| compound | symmetry | case | method | remark | isotropic ¹¹⁵In hyperfine coupling a [MHz] | axial ¹¹⁵In hyperfine coupling b (A∥ = a + 2b) [MHz] |
|---|---|---|---|---|---|---|
| bixbyite In<sub>2</sub>O<sub>3</sub> | Ia-3, no. 206 | vanadium atom occupying an In lattice site, charge 0, spin 1, on the In site with 6 O at a mean 2.19 Å, about C2 symmetry, nucleus: In with 6 O at 2.13 to 2.24 Å, 3.82 Å from the atom with the most spin, mean of 2 alike | r2SCAN on HSE06 geometries | the isotropic part lacks core polarization | 19.7 | 0.59 |